Calculated properties

r²SCAN run on Ga3AsSb2 (space group I-4m2, #119) finished: lattice constant a = 4.235 Å, c-axis length = 17.89 Å, theoretical density = 5.459 g/cm^3, average distance from each atom to its closest neighbor = 2.572 Å, minimum distance between any two atoms = 2.514 Å